First-principles data

crystal & symmetry & system & theory & remark & surface energy [J/m2] \\
\hline
Heusler UNi$_2$Sn & - & (1 1 0) slab, 4.5 Å thick & PBEsol+SOC & - & 1.6 \\
Pd8AgTe2 & C2/m & (110) surface, 7.8 Å film & HSE06 & doubtful: it includes the strain energy of another functional's geometry & 1.2 \\
CaScB$_4$ & P6/mmm, hexagonal & (11$\bar{2}$0) slab, 4.8 Å thick & PET-OMAD-S (machine-learned potential) & - & 2.3 \\
Hf$_2$RhZn & P4/mmm, tetragonal & (1 1 0) slab, 4.6 Å thick & HSE06 & doubtful: it includes the strain energy of another functional's geometry & 1.8 \\
Mg$_7$Zn$_2$Al$_2$ & C2/m, monoclinic & (1 0 0) slab, 10.6 Å thick & r2SCAN-L & doubtful: it includes the strain energy of another functional's geometry & 0.8 \\
Y$_4$Ga$_2$N & I4/mmm, tetragonal & (0 0 1) slab, 7.4 Å thick & PBEsol & - & 0.8 \\
IrPTe & P2$_1$3, cubic & (0 0 1) slab, 12.0 Å thick & SG4 & doubtful: it includes the strain energy of another functional's geometry & 1.4 \\
CoCuSn$_6$ & R$\bar{3}$, rhombohedral & (10$\bar{1}$0) slab, 3.5 Å thick & HSE06 & doubtful: it includes the strain energy of another functional's geometry & 0.6 \\
Ni$_6$Zn$_8$Ga & R$\bar{3}$, rhombohedral & (0001) slab, 9.7 Å thick & HSE06 & doubtful: it includes the strain energy of another functional's geometry & 1.2 \\
Zr$_3$NO & R$\bar{3}$, rhombohedral & (0001) slab, 15.6 Å thick & HISS & doubtful: it includes the strain energy of another functional's geometry & 1.9 \\
CaNbB$_4$ & P6/mmm, hexagonal & (11$\bar{2}$0) slab, 6.2 Å thick & r2SCAN & - & 2.6 \\
hexagonal La$_2$O$_2$S & - & (11$\bar{2}$0) slab, 4.0 Å thick & PET-OMat-S (machine-learned potential) & - & 0.7 \\
BaGa & P63/mmc & (11-20) surface, 8.4 Å film & PET-MAD-S 1.6 (machine-learned potential) & - & 0.6 \\
Th2NSbO & I-4m2 & (100) surface, 12.0 Å film & r2SCAN & doubtful: it includes the strain energy of another functional's geometry & 1.5 \\
BaMgBiH & P3m1 & (11-20) surface, 9.6 Å film & PET-OMAD-S (machine-learned potential) & - & 0.6 \\
CaScSe$_2$ & P4/mmm, tetragonal & (1 1 0) slab, 14.0 Å thick & HSE06 & doubtful: it includes the strain energy of another functional's geometry & 0.3 \\
NaLi$_2$CrO$_4$ & I$\bar{4}$2m, tetragonal & (1 0 0) slab, 5.0 Å thick & PET-OMat-S (machine-learned potential) & - & 0.6 \\
Cd$_2$ZnS$_2$Te & Imm2, orthorhombic & (1 0 0) slab, 4.1 Å thick & r2SCAN+D4 & - & 0.4 \\
Ba$_2$Sr$_8$Mg & C2/m, monoclinic & (1 1 0) slab, 6.1 Å thick & PBEsol & - & 0.4 \\
NaLuSe2 & R-3m & (11-20) surface, 8.0 Å film & HSE06 & - & 0.7 \\
stannite Cu$_2$FeSnS$_4$ & - & (1 0 0) slab, 5.4 Å thick & HSE06 & not the ground state; doubtful: it includes the strain energy of another functional's geometry & 0.9 \\
RhGa$_3$ & P4$_2$/mnm, tetragonal & (1 0 0) slab, 12.9 Å thick & r2SCAN & - & 1.4 \\
Y5GeTe4 & I4/m & (001) surface, 6.0 Å film & HSEsol & doubtful: it includes the strain energy of another functional's geometry & 0.5 \\
WRh & P4/mmm, tetragonal & (1 1 0) slab, 7.7 Å thick & LDA & doubtful: it includes the strain energy of another functional's geometry & 3.6 \\
KLuO2 & P63/mmc & (11-20) surface, 8.4 Å film & r2SCAN+D3(BJ)-ATM & - & 1.4 \\
Cs$_2$VF$_4$ & I4/mmm, tetragonal & (0 0 1) slab, 7.3 Å thick & PET-OMat-S (machine-learned potential) & not the ground state & 0.1 \\
Ti4SnPN2 & P-6m2 & (11-20) surface, 7.8 Å film & r2SCAN & - & 1.8 \\
Ti$_2$VC$_2$ & C2/m, monoclinic & (0 0 1) slab, 16.6 Å thick & HSE06 & doubtful: it includes the strain energy of another functional's geometry & 2.6 \\
Y5NiAu4 & P4/mmm & (110) surface, 5.0 Å film & r2SCAN+rVV10 & doubtful: it includes the strain energy of another functional's geometry & 1.2 \\
Ni$_2$As & Fm$\bar{3}$m, cubic & (1 1 1) slab, 6.2 Å thick & LDA & doubtful: it includes the strain energy of another functional's geometry & 0.6 \\
Mn$_6$CN$_2$ & P$\bar{3}$1m, trigonal & (11$\bar{2}$0) slab, 9.4 Å thick & PBEsol & - & 2.7 \\
ZrTaIr$_2$ & P4/mmm, tetragonal & (1 1 0) slab, 4.2 Å thick & r2SCAN+SOC & - & 2.2 \\